Simulation summary

MnFeCu2Te4 (space group P-42m) / MACE-MPA-0 (machine-learned potential) (remark: not the ground state; doubtful: the cell and its end members may not have kept one structure) / enthalpy of mixing ΔH_mix from the P-43m end members MnCu3Te4 and MnFe3Te4: -38.22 meV per atom
MnFe2CuTe4 (space group P-42m) / PBEsol (remark: not the ground state; doubtful: the cell and its end members may not have kept one structure) / enthalpy of mixing ΔH_mix from the P-43m end members MnCu3Te4 and MnFe3Te4: 8.493 meV per atom